DFT results

orthorhombic TiMnIrPt [Pmmm], same cell size and shape as TiMnCoPt by GGA-PBEsol -> magnetic moment 0.53 μ_B/atom
Ba3Mg3In2Ga [P-62m] by GGA-PBEsol -> Hill-averaged shear modulus G<sub>H</sub> 14.87 GPa, VRH Young's modulus 38.02 GPa, elastic stiffness coefficient c<sub>11</sub> 41.88 GPa, elastic stiffness coefficient c<sub>12</sub> 17.43 GPa, elastic stiffness coefficient c<sub>13</sub> 23.19 GPa, elastic stiffness coefficient c<sub>33</sub> 48.32 GPa
monoclinic PbZnSeTe [Cc] by HSE06 -> calculated electronic band gap 1.40 eV
CoN [F-43m], +2% biaxial strain in the (110) plane by BLYP -> atomic volume 10.2 Å3/atom
μ-Nb6Co7 [R-3m] by r²SCAN -> DOS within ~0.4 eV of E<sub>F</sub> 0.997 states/eV per atom, spin polarization near E<sub>F</sub> -9.60 %, largest single-site spin moment (m<sub>max</sub>) 1.871 μ_B
monoclinic TaPtS<sub>2</sub>Se<sub>2</sub> [Cm] by r²SCAN+rVV10 -> calculated electronic band gap 0.00 eV
monoclinic Mg<sub>2</sub>Cd<sub>5</sub>STe<sub>6</sub> [Cm], uniaxial strain ∥ [010]: -1% by PET-OMAD-S (machine-learned potential) -> strain-induced change in total energy 0.402 meV per atom, σ<sub>uniaxial</sub> (tensile > 0) -0.392 GPa
Au4Ag4Cd [I4/mmm] by GGA-PBEsol -> DOS within ~0.2 eV of E<sub>F</sub> 0.274 states/eV per atom
tetragonal Mg<sub>3</sub>AuAg<sub>2</sub> [P4/mmm] by r²SCAN -> a 3.321 Å, cell parameter along the c axis 9.657 Å, density ρ 7.571 g/cm3, average nearest-neighbor distance 2.836 Å
monoclinic ordered Zr<sub>0.25</sub>Ti<sub>0.75</sub>O<sub>2</sub> [Pm], uniaxial strain ∥ [010]: +1.2% by SG4 -> calculated direct band gap 2.598 eV
YSc4AlN6 [P2/m] by PET-MAD-S 1.6 (machine-learned potential) -> Hill-averaged shear modulus G<sub>H</sub> 143.9 GPa, VRH Young's modulus 345.1 GPa, ν<sub>VRH</sub> 0.199, isotropic aggregate V<sub>P</sub> 9.126 km/s, polycrystalline shear wave velocity 5.595 km/s, θ<sub>D</sub> from elastic constants 816.2 K
orthorhombic AuCu<sub>2</sub>GaTe<sub>4</sub> [Amm2] by r²SCAN -> calculated electronic band gap 0.00 eV